First-principles data

Ir2Mo(1 0 0) surface in Pnma, 4.8 Å film; r²SCAN; DOS within ~0.2 eV of EF: 1.011 states/eV per atom
RhCaSb2(1 0 0) surface in P4/nmm, 8.6 Å film; GGA-PBEsol (remark: doubtful); DOS within ~0.2 eV of EF: 0.294 states/eV per atom
Zn4NiMg5 in P4/mmm; WC; DOS within ~0.2 eV of EF: 0.334 states/eV per atom
In6GaSn2 in C2/m, (100) surface, 12.4 Å film; mBEEF (remark: doubtful); DOS within ~0.2 eV of EF: 0.451 states/eV per atom
InAuSb(11-20) surface in P3m1, 6.1 Å film; GGA-PBEsol; DOS within ~0.2 eV of EF: 0.355 states/eV per atom
RuCrNbTa in P4mm; r²SCAN; DOS within ~0.2 eV of EF: 0.342 states/eV per atom; average Fermi velocity: 4.206 10⁵ m/s
ScGeO(1 0 0) surface in P4/nmm, 9.2 Å film; mBEEF; DOS within ~0.2 eV of EF: 0.151 states/eV per atom
PdBr3 in C2/m, sheet, 3 layers; optB88-vdW (remark: doubtful: the cells may differ in a second way, such as a distortion that only some of them made, so their differences needn't come from the stated change); DOS within ~0.2 eV of EF: 1.207 states/eV per atom
Mn2Zr2CGe2 in I4/mmm, (100) surface, 5.7 Å film; HSE03; DOS within ~0.2 eV of EF: 0.457 states/eV per atom; spin polarization near the Fermi level: -24.94 %; largest local magnetic moment (spin contribution): 3.957 Bohr magnetons
RhRu5Ta6(1 1 0) surface in C2/m, 8.1 Å film; MS1; DOS within ~0.2 eV of EF: 0.815 states/eV per atom
Zr2Hf(10-10) surface in P6/mmm, 4.3 Å film; HISS; DOS within ~0.2 eV of EF: 0.853 states/eV per atom
Zn4Pd5Sc(1 1 0) surface in P4/mmm, 9.0 Å film; r²SCAN; DOS within ~0.2 eV of EF: 0.322 states/eV per atom
IrCaP, (100) film, about 8 Å thick (on the ordered crystal's own axes), with La for the outermost Ca; vdW-DF-C09; DOS within ~0.2 eV of EF: 0.495 states/eV per atom
Nb2SnPtS8 in Pm, sheet, 1 layer; DFT-LDA; DOS within ~0.2 eV of EF: 0.344 states/eV per atom
Ti2MgC(11-20) surface in R-3m, 7.7 Å film; AM05; DOS within ~0.2 eV of EF: 0.949 states/eV per atom
GaNiPdSc in F-43m; HSE; DOS within ~0.2 eV of EF: 0.411 states/eV per atom; average Fermi velocity: 7.277 10⁵ m/s
Cu4Hf3Si2(10-10) surface in P-62m, 21.6 Å film; DFT-LDA; DOS within ~0.2 eV of EF: 0.432 states/eV per atom
In3YMg2(1 0 0) surface in Cmmm, 4.5 Å film; GGA-PBEsol (remark: doubtful); DOS within ~0.2 eV of EF: 0.816 states/eV per atom
ZnLaAsN(11-20) surface in P6_3mc, 6.0 Å film; DFT-LDA; DOS within ~0.2 eV of EF: 0.935 states/eV per atom
Bi2AuY(1 0 1) surface in P4/nmm, 8.3 Å film; mTASK; DOS within ~0.2 eV of EF: 0.394 states/eV per atom
SnZn3Y4 in R-3m; GGA-PBEsol; DOS within ~0.2 eV of EF: 0.759 states/eV per atom; arithmetic mean of the Voigt and Reuss shear moduli: 35.59 GPa; Hill Young's modulus EH: 90.89 GPa; c11: 128.0 GPa; c12: 46.46 GPa; c13: 33.60 GPa
Y2La3Mg(1 0 1) surface in P4/mmm, 10.6 Å film; DFT-LDA; DOS within ~0.2 eV of EF: 1.503 states/eV per atom
V2Sc(1 1 0) surface in I4/mmm, 6.7 Å film; r²SCAN; DOS within ~0.2 eV of EF: 1.441 states/eV per atom
Y2AsSb(11-20) surface in P6_3/mmc, 6.2 Å film; GGA-PBEsol; DOS within ~0.2 eV of EF: 0.427 states/eV per atom